First-principles data

cubic Gd3CSb (space group Pm-3m) was studied in PET-OMat-S (machine-learned potential), where its lowest optical phonon frequency at Γ (imaginary shown as negative) equals 80.99 cm^-1. tetragonal ordered ZnS0.5Se0.5 (space group P-4m2) (uniaxial ε_[100] = -1.5%, ε⊥ = 0) was studied in PBEsol, where its lowest optical phonon frequency at Γ (imaginary shown as negative) equals 68.31 cm^-1. trigonal Zr2TaN3 (space group P-3m1) was studied in PET-OMat-S (machine-learned potential), where its lowest optical phonon frequency at Γ (imaginary shown as negative) equals 106.5 cm^-1. trigonal YScInN3 (space group P3m1) (uniaxial ε_[0001] = -3%, ε⊥ = 0) was studied in PBEsol, where its lowest optical phonon frequency at Γ (imaginary shown as negative) equals 117.9 cm^-1, its mean clamped-ion dielectric constant equals 9.320, its n∞ (orientational average) equals 3.053 and its birefringence Δn (ne − no) equals -0.115. Cd2AsH (space group P4/mmm) was studied in PET-OMAD-S (machine-learned potential), where its lowest optical phonon frequency at Γ (imaginary shown as negative) equals 20.16 cm^-1. Mg3SeTe2 (space group Imm2) was studied in LDA (remark: doubtful), where its lowest optical phonon frequency at Γ (imaginary shown as negative) equals -35.25 cm^-1. Within MACE-MPA-0 (machine-learned potential), cubic YAl2 (space group Fd-3m) (at 0.5 gigapascals) is found to have a lowest optical phonon frequency at Γ (imaginary shown as negative) of 115.9 cm^-1. Within PET-MAD-S 1.6 (machine-learned potential), CuNa2SbI6 (space group P4/m) is found to have a lowest optical phonon frequency at Γ (imaginary shown as negative) of -74.55 cm^-1. A sheet of MoTe2 (+2% biaxial strain in its plane) was studied in LDA, where its lowest optical phonon frequency at Γ (imaginary shown as negative) equals 118.9 cm^-1. Sr2OI2 (space group Cmmm) was studied in PBEsol, where its lowest optical phonon frequency at Γ (imaginary shown as negative) equals -31.95 cm^-1. Within PBEsol, Mg3Sb2 (space group P-3m1) is found to have a lowest optical phonon frequency at Γ (imaginary shown as negative) of 75.16 cm^-1. Within r2SCAN, rhombohedral ordered In1.5Al0.5O3 (space group R3) (-3.6% (0001) biaxial strain) is found to have a lowest optical phonon frequency at Γ (imaginary shown as negative) of 141.3 cm^-1. Within PBEsol, hexagonal Na3Sb (space group P63/mmc) (-2.4% biaxial strain in the (11-20) plane) is found to have a lowest optical phonon frequency at Γ (imaginary shown as negative) of 44.37 cm^-1. orthorhombic ordered Si0.125Ge0.875 (space group Amm2) was studied in Tersoff (force field), where its lowest optical phonon frequency at Γ (imaginary shown as negative) equals 109.8 cm^-1. hexagonal LaYRh6Al4 (space group P6/mmm) was studied in rev-vdW-DF2, where its lowest optical phonon frequency at Γ (imaginary shown as negative) equals 18.64 cm^-1. InAl2GaN3Sb (space group P1) was studied in SevenNet-l3i5 (machine-learned potential), where its lowest optical phonon frequency at Γ (imaginary shown as negative) equals 46.91 cm^-1. monoclinic ordered Ta0.25Nb0.75P (space group C2) (+3% (001) biaxial strain) was studied in PET-OMat-S (machine-learned potential), where its lowest optical phonon frequency at Γ (imaginary shown as negative) equals 125.4 cm^-1. Within LDA, monoclinic PbGeSe3 (space group Cm) is found to have a lowest optical phonon frequency at Γ (imaginary shown as negative) of -51.87 cm^-1. willemite-II Si3N4 (space group I-43d) was studied in PBEsol, where its lowest optical phonon frequency at Γ (imaginary shown as negative) equals 273.0 cm^-1 and its mean clamped-ion dielectric constant equals 4.732. As measured, Si3N4 (amorphous) has an electronic permittivity of 3.8. Within PET-OMat-S (machine-learned potential), monoclinic Ir2Pd4Ge2Si (space group Pm) is found to have a lowest optical phonon frequency at Γ (imaginary shown as negative) of 53.59 cm^-1. trigonal ordered Sn0.25Ge0.75 (space group P-3m1) (+0.8% (0001) biaxial strain) was studied in PET-OMat-S (machine-learned potential), where its lowest optical phonon frequency at Γ (imaginary shown as negative) equals 31.49 cm^-1. tetragonal Pb2ZrTiO6 (space group P4/mmm) was studied in SevenNet-l3i5 (machine-learned potential), where its lowest optical phonon frequency at Γ (imaginary shown as negative) equals -291.5 cm^-1. BiPb2NbO6 (space group Pmm2) was studied in SevenNet-l3i5 (machine-learned potential), where its lowest optical phonon frequency at Γ (imaginary shown as negative) equals -132.6 cm^-1. Within MACE-MPA-0+D3(BJ) (machine-learned potential), trigonal MoSSe (space group P-3m1) (-3% (0001) biaxial strain) is found to have a lowest optical phonon frequency at Γ (imaginary shown as negative) of 17.85 cm^-1.